Crystal; Space group; Case; Theory; Remark; net reaction energy per atom removed [eV]
bulk NiF2; P42/mnm; etch reaction NiF2(s) + 2 PMe3(g) → NiF2(PMe3)2(g); RPBE//r2SCAN+rVV10; only r2SCAN+rVV10 has a lab check's verdict; -0.82
fluorinated m-ZrO2(-111) with 18.0 F/nm²; -; "reaction Zr* + 4 F* + 3 CF3COOH(g) → Zr vacancy + ZrF(CF3COO)3(g) + 3 HF(g) at a top Zr atom (originally bonded to 6 F; already out on the surface, 6.4 Å from its lattice site), in a rebuilt form of the surface, 1.33 nm² cell"; RPBE//r2SCAN+rVV10; "r2SCAN+rVV10 missed its lab check on which materials etch; the surface has many rebuilt forms, and lower ones may exist; the surface is metastable, as it has a lower form"; 2.23
TiO2 (bulk); P42/mnm; etch reaction TiO2(s) + 4 Htfac(g) → Ti(tfac)4(g) + 2 H2O(g) (tfac = trifluoroacetylacetonate); rev-vdW-DF2//r2SCAN+rVV10; only r2SCAN+rVV10 has a lab check's verdict; 0.46
ZnF2 (bulk); P42/mnm; etch reaction ZnF2(s) + Htfac(g) → ZnF(tfac)(g) + HF(g) (tfac = trifluoroacetylacetonate); RPBE//r2SCAN+rVV10; only r2SCAN+rVV10 has a lab check's verdict; 1.06
bulk LaCl3; P63/m; etch reaction LaCl3(s) + 2 HI(g) → LaClI2(g) + 2 HCl(g); rev-vdW-DF2//r2SCAN+rVV10; only r2SCAN+rVV10 has a lab check's verdict; 3.31
PdCl2 (bulk); Pnnm; etch reaction PdCl2(s) + PEt3(g) → PdCl2(PEt3)(g); HSE06-D3(BJ)//r2SCAN+rVV10; only r2SCAN+rVV10 has a lab check's verdict; -0.38
fivefold site of GaF3(01-12); -; reaction Ga* + 3 F* + 3 Zn(C2H5)2(g) → Ga vacancy + Ga(C2H5)3(g) + 3 ZnF(C2H5)(g) at a top Ga atom (originally bonded to 5 F), 2.01 nm² cell; r2SCAN+rVV10; this method missed its lab check on which materials etch; 4.00
HfF4 (bulk); C2/c; etch reaction HfF4(s) + N2H4(g) → HfF4(N2H4)(g); ωB97M-V//r2SCAN+rVV10; only r2SCAN+rVV10 has a lab check's verdict; 1.66
GeO2 (bulk); P42/mnm; etch reaction GeO2(s) + 4 HCOOH(g) → Ge(HCOO)4(g) + 2 H2O(g); ωB97M-V//r2SCAN+rVV10; only r2SCAN+rVV10 has a lab check's verdict; 1.09
CdF2 surface with (111) orientation; -; reaction Cd* + 2 F* + Sn(acac)2(g) → Cd vacancy + CdF(acac)(g) + SnF(acac)(g) at a top Cd atom (originally bonded to 7 F), 1.50 nm² cell; RPBE//r2SCAN+rVV10; r2SCAN+rVV10 missed its lab check on which materials etch; 1.72
surface-fluorinated rutile-type SnO2(110) with an areal F density of 9.3 nm⁻²; -; reaction Sn* + 4 F* + 4 SiI4(g) → Sn vacancy + SnI4(g) + 4 SiFI3(g) at a top Sn atom (originally bonded to 5 O and 1 F), 1.29 nm² cell; r2SCAN+rVV10; "this method missed its lab check on which materials etch; sensitive to the slab's thickness"; 1.14
amorphous HfOF2; -; reaction Hf* + 4 F* + Hacac(g) → Hf vacancy + HfF3(acac)(g) + HF(g) at a top Hf atom (originally bonded to 6 F), 1.39 nm² cell; ωB97M-V//r2SCAN+rVV10; "r2SCAN+rVV10 missed its lab check on which materials etch; one site of one small amorphous model"; 2.68
Cl-covered monoclinic HfO2(-111), 9.2 Cl atoms/nm²; -; reaction Hf* + 4 Cl* + 3 Hacnac(g) → Hf vacancy + HfCl(acnac)3(g) + 3 HCl(g) (acnac = 4-iminopent-2-en-2-olate) at a top Hf atom (originally bonded to 4 O and 3 Cl), 1.31 nm² cell; HSE06-D3(BJ)//r2SCAN+rVV10; "r2SCAN+rVV10 missed its lab check on which materials etch; includes the strain of a crowded layer; may include a rearrangement of the surface"; 1.63
HfF4(100) with a single extra HfF4 formula unit; -; reaction Hf* + 4 F* + 4 CH3OH(g) → Hf(OCH3)4(g) + 4 HF(g) at the added Hf atom (originally bonded to 6 F), 1.52 nm² cell; RPBE//r2SCAN+rVV10; r2SCAN+rVV10 missed its lab check on which materials etch; 1.98
SnF4 surface with (001) orientation; -; reaction Sn* + 4 F* + NH3(g) → Sn vacancy + SnF3(NH2)(g) + HF(g) at a top Sn atom (originally bonded to 6 F), 1.65 nm² cell; r2SCAN+rVV10; this method missed its lab check on which materials etch; 4.89
beta-ZrF4 (100); -; reaction Zr* + 4 F* + 2 NMe3(g) → Zr vacancy + ZrF4(NMe3)2(g) at a top Zr atom (originally bonded to 6 F), 1.54 nm² cell; RPBE//r2SCAN+rVV10; not checked against measurements; -0.15